At the DFT-HSE06 level, Zr4Ta2C5 (space group C2/m, no. 12) shows a formation energy per atom of -1.0 eV/atom.
At the DFT-r2SCAN level, V_Sn^{×} in Ba2SnBiO6 (space group Fm-3m, no. 225) (cell size N_atoms = 40) shows an average outward breathing displacement of the defect's nearest neighbours of 0.214 Å and a largest host-atom relaxation distance of 0.214 Å.
At the DFT-r2SCAN level, C_i^{×} in Si15C (space group Cmm2, no. 35) (supercell of 32 atoms, under silicon-rich conditions) shows a defect formation energy of 1.4 eV.
At the DFT-HSE06 level, the (010) surface of Cd2OS (space group Cm) (3.9 Å film) shows a calculated direct band gap of 2.994 eV.
At the DFT-HSE06 level, In4Al3Sb7 (space group Cm) shows a calculated largest E_g near the Fermi energy of 1.081 eV and a calculated ε(lowest unoccupied) − ε(highest occupied) of 1.081 eV.
According to r²SCAN+rVV10, the (110) facet of MgScNiCu (space group F-43m, no. 216) (4.4 Å thick film) has a WF of 3.5 eV.
At the HSEsol level, Ga_Ti in alpha-Ti (3.12% Ga doping) shows an average DOS within approximately ±0.4 eV of the Fermi level of 0.658 states/eV per atom.
According to DFT-HSE06, V_Ti^{×} in CaTiO3 (space group Imma, no. 74) (40-atom simulation cell, with respect to the elemental phases) (remark: doubtful: it includes the strain energy of another functional's geometry) has a defect formation energy of 17.3 eV.
At the AFQMC level, Ba2NH (space group P-3m1) shows an energy of cohesion of 3.382 eV/atom.
At the PET-MAD-S 1.6 (machine-learned potential) level, Ge_Si^{×} (site 1 of 4) in Sn5Ge3Si4 (space group P3m1, no. 156) (36-atom simulation cell, with respect to the elemental phases) shows a defect formation energy of -0.2 eV.
At the PET-OMat-S (machine-learned potential) level, the (100) facet of NiNbGe2 (space group P4/nmm, no. 129) (11.0 Å thick film) shows a surface energy σ of 1.7 J m-2.
According to DFT-r2SCAN, Y6LuGaO (space group F-43m) has a calculated density of 5.586 g/cm³, an average nearest-neighbor distance of 2.637 Å, a lattice constant a of 9.811 Å, an average distance from Ga to its 12 nearest neighbors of 3.469 Å and an average distance from Lu to its 12 nearest neighbors of 3.469 Å.
At the MACE-MPA-0 (machine-learned potential) level, BaCo2B2 (space group I4/mmm, no. 139) shows an atomic volume of 16 Å³/atom.
At the DFT-PBEsol level, As_i^{×} in Al4AsSb3 (space group I-42m, no. 121) (32-atom simulation cell, with respect to the elemental phases) shows a defect formation energy of 2.3 eV.
According to optPBE-vdW, V_Pd^{×} in PdCu4 (space group C2/m, no. 12) (supercell of 30 atoms, under palladium-rich conditions) (remark: doubtful: it includes the strain energy of another functional's geometry) has a defect formation energy of 1.0 eV.
At the DFT-PBEsol level, Cu_i^{×} in Mg2CdZn5O8 (space group R3m, no. 160) (48-atom simulation cell, with respect to the elemental phases) shows a defect formation energy of 2.0 eV.
According to HISS, hexagonal Pd2Si has an average DOS within approximately ±0.4 eV of the Fermi level of 0.157 states/eV per atom.
At the WC level, Cs substituting for Rb (6-fold site) in Rb3RhH6 (space group Fm-3m) (1 in 12) (remark: doubtful: it includes the strain energy of another functional's geometry) shows a substitution energy of 0.1 eV.
According to sX-LDA, the (010) facet of Mg5SSe4 (space group Immm, no. 71) (5.4 Å thick film) has an ionization potential (IP) of 6.1 eV.
According to DFT (LDA), Ti_Sc (next to 3 As, 3 Ga and 2 Sc) in Sc10Ga3As3 (space group P-62m, no. 189) (5% Ti doping) (remark: doubtful: the average over energy may be far from the value at the Fermi level itself, and can even change the other way) has an average DOS within approximately ±0.4 eV of the Fermi level of 0.824 states/eV per atom.
At the DFT-PBEsol level, VMo4Ge3 (space group I4/mcm) shows a lowest zone-center optical phonon frequency (negative if imaginary) of 109.3 cm-1.
According to DFT-PBEsol, Sc5Au4In (space group P4/mmm) has a bulk modulus K of 104 GPa.
According to DFT-HSE06, monoclinic Ba2CoSi2O7 has a calculated largest E_g near the Fermi energy of 4.532 eV, a calculated ε(lowest unoccupied) − ε(highest occupied) of 4.532 eV and a largest atomic spin magnetic moment of 2.618 μB.
According to DFT-PBEsol, the (110) facet of Mg2YAg (space group F-43m, no. 216) (9.9 Å thick film) has a surface energy σ of 1.0 J m-2.